First-principles data

A neutral Nb-on-Ba antisite defect (NbBa) (site 1 of 2) in Ba3NbTi2O9 [P-3m1, No. 164] (30-atom cell) was studied in PBEsol, where its density of states within about 0.4 eV of the Fermi energy equals 0.311 states/eV per atom.
CaAcOsO6 [P312, No. 149] was studied in PBEsol, where its density of states within about 0.4 eV of the Fermi energy equals 0.539 states/eV per atom, its spin polarization near EF equals 35.39 % and its largest local spin magnetic moment μ_spin equals 0.443 μ_B.
Within rVV10, a neutral V vacancy (9-fold site) in V3Te2 [I4/mmm] (25-atom cell) is found to have a density of states within about 0.4 eV of the Fermi energy of 0.851 states/eV per atom.
Si-site Bi (BiSi) (site 2 of 2) in CaSi3 [I4/mmm, No. 139] (1 in 48) was studied in HSE12, where its density of states within about 0.4 eV of the Fermi energy equals 0.245 states/eV per atom.
Within PBEsol, Pd-site Li (LiPd) in Co2PtPd [P4/mmm, No. 123] (12.5% Li) is found to have a density of states within about 0.4 eV of the Fermi energy of 1.180 states/eV per atom, a spin polarization near EF of -64.35 %, a total spin moment per cell of 34.73 μ_B and a largest local spin magnetic moment μ_spin of 1.921 μ_B.
Within HSE06, Ni-site Zn (ZnNi) in Ni4CuIn [F-43m, No. 216] (1 in 16) (remark: not the ground state; doubtful) is found to have a density of states within about 0.4 eV of the Fermi energy of 0.588 states/eV per atom.
Within LDA, NiSnSb [R-3m, No. 166] is found to have a density of states within about 0.4 eV of the Fermi energy of 0.515 states/eV per atom.
AlGe13C2 [P1] (far pair) was studied in GFN1-xTB (tight binding), where its density of states within about 0.4 eV of the Fermi energy equals 0.161 states/eV per atom.